Simulation summary

## diamond-cubic germanium, V_Ge–F_i center, at the measured lattice, charge -1, spin 1, about Cs symmetry, nucleus: Ge with 4 Ge at 2.45 Å, 2.45 Å from the atom with the most spin, mean of 2 alike
DD-PBE0 on HSE06 geometries results
remark: the ground state is unsure; probably depends on the cell's size; the isotropic part lacks core polarization
a_iso(⁷³Ge): -5.47 MHz
⁷³Ge dipolar hyperfine constant T (A∥ = a_iso + 2T): -1.01 MHz